First-principles data

trigonal KTlBr₂ [P-3m1, no. 164]
functional: GW (G₀W₀@PBE)
theoretical E_gap: 5.07 eV

orthorhombic Na₂SiO₃ (disodium metasilicate) [Cmc2₁, no. 36]
functional: r2SCAN+D4
theoretical E_gap: 4.59 eV